DFT results

r²SCAN predicts that an O atom (bonded to 1 In, 1 Ga and 1 Zn; 3.82 Å from the defect) at an O vacancy (charge +2; the missing O was bonded to 3 In and 1 Ga; nearest metals Ga at 2.2 Å, In at 2.3 Å, In at 2.4 Å, In at 2.5 Å and Zn at 3.2 Å) in amorphous In-Ga-Zn-O (In:Ga:Zn = 3:1:2) (remark: such values missed their lab check; a learned potential made the glass) has a ¹⁷O quadrupolar coupling constant C_Q of 4.03 MHz and a quadrupolar asymmetry of 0.67. LAK on r²SCAN geometries predicts that an O atom (bonded to 3 In; 2.37 Å from the defect) at an O vacancy holding two H (charge 0; as two H on metals; the missing O was bonded to 4 In; nearest metals In at 2.0 Å, In at 2.1 Å, In at 2.9 Å, In at 3.2 Å and In at 3.6 Å) in glassy In$_2$O$_3$ (remark: such values missed their lab check; a learned potential made the glass; the structure isn't a minimum in HSE06) has a ¹⁷O quadrupolar coupling constant C_Q of 3.70 MHz. HSE06 on r²SCAN geometries gives an O atom (neighbours In at 2.03 Å (which has 5 O), In at 2.09 Å (6 O), In at 2.16 Å (4 O); 3.35 Å from the defect) at an O vacancy (charge 0; the missing O was bonded to 3 In and 1 Ga; nearest metals In at 1.7 Å, Ga at 1.8 Å, In at 2.4 Å, In at 2.6 Å and Zn at 3.3 Å) in low-density amorphous InGaZnO$_4$ (5.53 g/cm³) (remark: such values missed their lab check; a learned potential made the glass; the sign means little, as η is near 1) a ¹⁷O quadrupolar coupling constant C_Q of -5.28 MHz and a quadrupolar asymmetry of 1. LAK on r²SCAN geometries gives an O atom (bonded to 2 Ga and 1 Zn; 2.86 Å from the defect) at an O vacancy holding two H (charge +2; as one H on metal and a hydroxyl; the missing O was bonded to 1 In, 1 Ga and 1 Zn; nearest metals Ga at 2.1 Å, Zn at 2.5 Å, In at 2.7 Å, Zn at 3.3 Å and Ga at 3.5 Å) in amorphous In-Ga-Zn-O (In:Ga:Zn = 1:3:6) (remark: such values missed their lab check; a learned potential made the glass) a ¹⁷O quadrupolar coupling constant C_Q of 4.56 MHz. r²SCAN predicts that an O atom (neighbours Ga at 1.98 Å (which has 4 O), Ga at 2.09 Å (4 O), In at 2.14 Å (6 O), In at 2.28 Å (5 O); 2.52 Å from the defect) at an O vacancy holding two H (charge 0; as two H on metals; the missing O was bonded to 1 In and 3 Ga; nearest metals Ga at 2.1 Å, Ga at 2.1 Å, In at 2.3 Å, Ga at 2.8 Å and In at 3.5 Å) in In-Ga-O in the amorphous phase (In:Ga at. ratio 1:5) (remark: such values missed their lab check; a learned potential made the glass) has a ¹⁷O quadrupolar coupling constant C_Q of -2.07 MHz and a quadrupolar asymmetry of 0.73. LAK on r²SCAN geometries gives an O atom (bonded to 4 In; 3.98 Å from the defect) at an O vacancy holding two H (charge +2; as one H on metal and a hydroxyl; the missing O was bonded to 3 In and 1 Zn; nearest metals In at 2.0 Å, In at 2.5 Å, In at 2.6 Å, Zn at 2.6 Å and In at 3.6 Å) in amorphous In-Ga-Zn-O (In:Ga:Zn = 5:1:3) (remark: such values missed their lab check; a learned potential made the glass) a ¹⁷O quadrupolar coupling constant C_Q of -2.08 MHz. HSE06 on r²SCAN geometries predicts that an O atom (bonded to 2 Ga and 1 Zn at 1.86 to 1.99 Å) in amorphous In-Ga-Zn-O (In:Ga:Zn = 1:3:2) (defect-free, quenched sample 3) (remark: such values missed their lab check; a learned potential made the glass) has a ¹⁷O quadrupolar coupling constant C_Q of 4.56 MHz. r²SCAN predicts that an O atom (bonded to 1 In and 3 Zn; 3.56 Å from the defect) at interstitial H (charge +1; as a hydroxyl; nearest metals Zn at 2.4 Å, Zn at 2.6 Å, Zn at 2.6 Å, In at 2.7 Å and Zn at 2.8 Å) in In-Zn-O in the amorphous phase (In:Zn at. ratio 1:2) (remark: such values missed their lab check; a learned potential made the glass) has a ¹⁷O quadrupolar coupling constant C_Q of 3.01 MHz and a quadrupolar asymmetry of 0.69. HSE06 on r²SCAN geometries predicts that an O atom (bonded to 4 Ga; to 3 Ga without the defect; 2.99 Å from the defect) at an O vacancy (charge 0; the missing O was bonded to 2 Ga; nearest metals Ga at 1.3 Å, Ga at 1.6 Å, Ga at 3.0 Å, Ga at 3.5 Å and Ga at 3.7 Å) in glassy Ga$_2$O$_3$ (remark: such values missed their lab check; a learned potential made the glass; includes a lasting rearrangement of the glass; the sign means little, as η is near 1) has a ¹⁷O quadrupolar coupling constant C_Q of 2.54 MHz. HSE06 on r²SCAN geometries gives an O atom (bonded to 2 In and 1 Ga; 2.60 Å from the defect) at an O vacancy holding one H (charge -1; as H on metal; the missing O was bonded to 1 In, 2 Ga and 1 Zn; nearest metals Ga at 1.6 Å, In at 1.8 Å, Ga at 2.1 Å, Zn at 2.6 Å and Zn at 3.6 Å) in amorphous In-Ga-Zn oxide (In:Ga:Zn = 1:2:1) (remark: such values missed their lab check; a learned potential made the glass; metals trap two of the electrons, and in HSE06 such forms are almost never as stable as charge +1) a ¹⁷O quadrupolar coupling constant C_Q of 5.47 MHz. HSE06 on r²SCAN geometries gives an O atom (bonded to 1 In, 1 Ga and 2 Zn; to 2 In and 2 Zn without the defect; 3.72 Å from the defect) at an O vacancy (charge +2; the missing O was bonded to 2 In and 2 Zn; nearest metals In at 2.0 Å, Zn at 2.4 Å, In at 2.5 Å, Zn at 3.2 Å and Zn at 3.3 Å) in amorphous In-Ga-Zn-O (In:Ga:Zn = 1:1:2) (remark: such values missed their lab check; a learned potential made the glass; includes a lasting rearrangement of the glass) a ¹⁷O quadrupolar coupling constant C_Q of 2.75 MHz. r²SCAN predicts that an O atom (bonded to 1 In and 3 Zn at 1.97 to 2.46 Å) in In-Zn-O in the amorphous phase (In:Zn at. ratio 1:3) (defect-free, quenched sample 1) (remark: such values missed their lab check; a learned potential made the glass) has a ¹⁷O quadrupolar coupling constant C_Q of 4.44 MHz and a quadrupolar asymmetry of 0.48.